Calculated properties

When Br4CuMg in C2/m is calculated with r2SCAN+rVV10, the calculated direct gap Eg^dir is 0.23 eV.
When B2La3N3 in P2/m is calculated with r2SCAN, the average imaginary part of the interband relative permittivity (800–2500 nm) is 8.9.
We ran r2SCAN on Al9Fe2Mg in P6/mmm and found that its number of electrons in occupied 3d states per Fe atom is 7.2, its occupied Fe 3d band center relative to the Fermi level is -1.75 eV, its number of electrons in occupied 3p states per Al atom is 2.2 and its occupied Al 3p band center relative to the Fermi level is -3.80 eV.
We ran r2SCAN on Ti2AgZn3 in P4/mmm and found that its free-carrier plasma energy without interband screening is 4.39 eV, its unscreened plasma energy (minimum over polarisation directions) is 3.03 eV, its lowest plasmon excitation energy is 13.79 eV, its negative of the ratio of the real to the imaginary part of the permittivity at 633 nm is 0.27, its fraction of incident sunlight absorbed by an opaque specimen is 41 % and its daylight transmittance of a 10 nm film is 28 %.
We ran r2SCAN+rVV10 on Br12Pb3Rb5 in P-62m and found that its EFG tensor eigenvalue Vzz for Pb is 10.6 ×10²¹ V/m² and its electric field gradient asymmetry η at the lead nucleus is 0.93.
When Rh3Sc2Si5 in Ibam is calculated with r2SCAN, the formation energy per atom is -0.91 eV per atom.
When Au2MnPd3 in Cmmm is calculated with r2SCAN + spin-orbit coupling, the MCA constant is 0.67 MJ/m³, the magnetocrystalline energy is 0.40 meV per magnetic atom, the μ₀H_a is 2.8 T, the magnetic hardness parameter √(K/(μ₀M_s²)) is 1.54, the theoretical (BH)_max is 71 kJ/m³ and the μ₀M_spin is 0.60 T.
When AlO2Rb in Fd-3m is calculated with r2SCAN, the shear modulus is 46.8 GPa, the Young's modulus E is 122 GPa, the Poisson's coefficient ν is 0.30, the density ρ is 3.71 g/cm3, the bulk modulus under hydrostatic loading is 101 GPa and the A^U is 2.7.
When Ag2As2K3Rb in Pm is calculated with r2SCAN+rVV10, the hole effective mass mh* at 7° to the [101] axis is 2.7 m₀, the hole eff. mass (b direction) is 2.9 m₀ and the hole effective mass mh* at 8° to the [10−1] axis is 6.5 m₀.
When Co2GePY in I4mm is calculated with r2SCAN, the shear modulus is 89.0 GPa, the Young's modulus E is 221 GPa, the Poisson's coefficient ν is 0.24, the density ρ is 7.00 g/cm3, the bulk modulus under hydrostatic loading is 142 GPa and the A^U is 0.15.
When CaO3Sn in C2/c is calculated with r2SCAN, the DOS effective mass md* of the conduction band is 0.39 m₀, the Nc at room temperature is 6e+18 per cm³, the energy separation to the next conduction band is 2.09 eV, the hole effective mass mh* is 2.3 m₀, the mh* (DOS) is 3.2 m₀ and the hole effective density of states (Nv) at room temperature is 1.4e+20 per cm³.
We ran r2SCAN on BaAuGa2Si in Imm2 and found that its Ba 5d projected DOS at the Fermi level (states/eV per Ba atom) is 0.37, its Au 5d projected DOS at the Fermi level (states/eV per Au atom) is 0.10, its Ga 4s projected DOS at the Fermi level (states/eV per Ga atom) is 0.054, its Ga 4p projected DOS at the Fermi level (states/eV per Ga atom) is 0.30 and its Si 3p projected DOS at the Fermi level (states/eV per Si atom) is 0.30.